strontium magnesium silicide SrMgSi (F-43m, No. 216) / r2SCAN / calculated electronic band gap 1.11 eV